A substitutional Mn impurity at the B site in c-boron nitride (charge 0, spin 2, about D2d symmetry, nucleus: N with 3 B at 1.50 to 1.54 Å and 1 Mn at 1.81 Å, 1.81 Å from the atom with the most spin, mean of 4 alike) was studied in PBEsol on HSE06 geometries (remark: the ground state is unsure), where its isotropic hyperfine parameter A_iso of ¹⁴N equals -0.79 MHz, its ¹⁴N anisotropic hyperfine constant b (A∥ = a + 2b) equals 0.91 MHz, its quadrupolar coupling constant CQ for nitrogen-14 equals -1.41 MHz and its net unpaired spin inside the atomic Voronoi polyhedron equals 0.088 electrons.
Within HSE06, a substitutional Li impurity at the Ga site paired with a substitutional P impurity at the N site in wurtzite gallium(III) nitride (charge +1, spin 1/2, about C1 symmetry, nucleus: N with 1 Li at 1.88 Å and 3 Ga at 1.89 to 1.91 Å, 2.94 Å from the atom with the most spin, mean of 2 alike) (remark: this charge is never the stable one) is found to have an isotropic hyperfine parameter A_iso of ¹⁴N of 12.7 MHz, a ¹⁴N anisotropic hyperfine constant b (A∥ = a + 2b) of 4.14 MHz, a quadrupolar coupling constant CQ for nitrogen-14 of -1.72 MHz, an EFG asymmetry parameter η of 0.14, a net unpaired spin inside the atomic Voronoi polyhedron of 0.080 electrons and a s-orbital spin population in the atom's PAW sphere of 0.005 electrons.
Within PBEsol on HSE06 geometries, a substitutional vanadium impurity at the Al site in wurtzite aluminium nitride (P6₃mc, No. 186) (charge +1, spin 1/2, about Cs symmetry, nucleus: N with 1 V at 1.87 Å and 3 Al at 1.92 to 1.96 Å, 1.87 Å from the atom with the most spin) (remark: not a gapped ground state in this method; sensitive to the k-mesh) is found to have an isotropic hyperfine parameter A_iso of ¹⁴N of -3.63 MHz, a ¹⁴N anisotropic hyperfine constant b (A∥ = a + 2b) of 0.46 MHz, a quadrupolar coupling constant CQ for nitrogen-14 of 0.20 MHz and a net unpaired spin inside the atomic Voronoi polyhedron of 0.002 electrons.
Within PBEsol on HSE06 geometries, a substitutional N impurity at the O site paired with an interstitial Na atom in α-quartz silicon dioxide (P3₂21, No. 154) (charge +1, spin 1/2, about C1 symmetry, nucleus: N with 2 Si at 1.72 to 1.73 Å and 1 Na at 2.43 Å, part of the defect and with the most spin) is found to have an isotropic hyperfine parameter A_iso of ¹⁴N of 17.9 MHz, a ¹⁴N anisotropic hyperfine constant b (A∥ = a + 2b) of 36.2 MHz, a quadrupolar coupling constant CQ for nitrogen-14 of 5.14 MHz and a net unpaired spin inside the atomic Voronoi polyhedron of 0.801 electrons.
Within PBEsol on HSE06 geometries, Pb on Si's site in β-Si3N4 (P63/m) (charge -1, spin 1/2, about Cs symmetry, nucleus: N with 2 Si at 1.65 to 1.66 Å and 1 Pb at 2.15 Å, 2.15 Å from the atom with the most spin, mean of 2 alike) (remark: this charge is never the stable one) is found to have an isotropic hyperfine parameter A_iso of ¹⁴N of 56.0 MHz, a ¹⁴N anisotropic hyperfine constant b (A∥ = a + 2b) of 8.48 MHz, a quadrupolar coupling constant CQ for nitrogen-14 of -1.75 MHz and a net unpaired spin inside the atomic Voronoi polyhedron of 0.172 electrons.
Within r2SCAN on HSE06 geometries, a substitutional Hf impurity at the Al site paired with a substitutional N impurity at the O site in theta-aluminium oxide (charge -1, spin 1/2, on the Al site with 6 O at a mean 1.93 Å and the O site with 4 Al at a mean 1.93 Å, about Cs symmetry, nucleus: N with 3 Al at 1.80 to 1.95 Å and 1 Hf at 2.02 Å, part of the defect, 2.02 Å from the atom with the most spin) (remark: in a test radical the isotropic part was over 25% off the all-electron value) is found to have an isotropic hyperfine parameter A_iso of ¹⁴N of 0.67 MHz and a ¹⁴N anisotropic hyperfine constant b (A∥ = a + 2b) of 0.24 MHz.
Within PBEsol on HSE06 geometries, a substitutional Al impurity at the Hf site paired with a substitutional N impurity at the O site in o-hafnium dioxide (Pca2₁, No. 29) (charge +3, spin 1/2, on the O site with 3 Hf at a mean 2.10 Å, about C1 symmetry, nucleus: N with 2 O at 1.32 to 1.35 Å and 1 Al at 1.95 Å, part of the defect and with the most spin) (remark: the electron may be partly the host's own) is found to have an isotropic hyperfine parameter A_iso of ¹⁴N of 27.2 MHz, a ¹⁴N anisotropic hyperfine constant b (A∥ = a + 2b) of 30.9 MHz, a quadrupolar coupling constant CQ for nitrogen-14 of 4.75 MHz and a net unpaired spin inside the atomic Voronoi polyhedron of 0.522 electrons.
Within DD-PBE0 on HSE06 geometries, a substitutional F impurity at the O site paired with a substitutional N impurity at the O site in hafnium zirconate (Pc, No. 7) (polar orthorhombic phase, Hf and Zr in alternate (001) planes, charge +1, spin 1/2, on the O site with 1 Hf and 2 Zr at a mean 2.11 Å and the O site with 2 Hf and 1 Zr at a mean 2.11 Å, about C1 symmetry, nucleus: N with 2 Hf at 2.11 to 2.17 Å and 1 Zr at 2.22 Å, part of the defect and with the most spin) (remark: this charge is never the stable one) is found to have an isotropic hyperfine parameter A_iso of ¹⁴N of 18.2 MHz, a ¹⁴N anisotropic hyperfine constant b (A∥ = a + 2b) of 36.9 MHz, a quadrupolar coupling constant CQ for nitrogen-14 of 5.88 MHz and a net unpaired spin inside the atomic Voronoi polyhedron of 0.835 electrons.